Calculated properties

Yb5Pb3 (P63/mcm); r²SCAN; avg. Bader vol. (Yb): 21.0 Å^3; avg. Bader vol. (Pb): 48.3 Å^3
CsMgCl$_3$ (#194); r2SCAN+rVV10; stiffness matrix element C$_{11}$: 36.9 GPa; stiffness matrix element C$_{12}$: 12.7 GPa; stiffness matrix element C$_{13}$: 5.8 GPa; stiffness matrix element C$_{33}$: 63.2 GPa; stiffness matrix element C$_{44}$: 5.0 GPa
BaSrCuGe$_2$Si (#69); r²SCAN; stiffness matrix element C$_{44}$: 32.6 GPa; stiffness matrix element C$_{55}$: 56.4 GPa; stiffness matrix element C$_{66}$: 38.4 GPa
AgInSn$_3$ (#12); r²SCAN; unscreened Drude plasma frequency ħω_p: 6.04 eV; lowest of the three principal unscreened plasma energies: 5.59 eV; lowest bulk plasmon energy: 12.24 eV; −Re(ε)/Im(ε) at a wavelength of 633 nm: 0.93; opaque-surface solar absorptance α$_{sol}$: 20 %; luminous transmittance of a 10 nm thick film: 13 %
ZrCu$_7$Al$_5$ (#44); r²SCAN; heat of formation: -0.33 eV per atom
Cu$_6$AgAu$_5$ (#65); r²SCAN; N(E$_F$) with SOC: 0.30 per eV per atom
Sr$_2$Au$_3$Ga$_4$Sn (#115); r²SCAN; bulk modulus B$_0$: 72 GPa
Li$_3$Mg$_2$PdO$_6$ (#12); r²SCAN; mean atoms-in-molecules (AIM) charge on Li: 0.90 e; mean atoms-in-molecules (AIM) charge on Mg: 1.74 e; mean atoms-in-molecules (AIM) charge on Pd: 1.52 e; mean atoms-in-molecules (AIM) charge on O: -1.29 e
Zr$_2$TiTe$_6$ (#12); r2SCAN+rVV10; magnitude of e²qQ/h at the Ti site: 14.6 MHz; frequency of the uppermost Ti NQR line: 3.12 MHz
Rb$_3$Ce$_2$AcTe$_6$ (#12); HSE06; calculated VBM–CBM gap: 2.36 eV
Mg$_6$RhAu$_5$ (#65); r²SCAN; N(E$_F$) with SOC: 0.31 per eV per atom
LaSc4Mg5 (P4/mmm); r²SCAN; EFG tensor eigenvalue V$_{zz}$ for La: -13.3 ×10²¹ V/m²; quadrupole asymmetry parameter for lanthanum: 0.02; magnitude of e²qQ/h at the La site: 66.3 MHz; frequency of the uppermost La NQR line: 14.2 MHz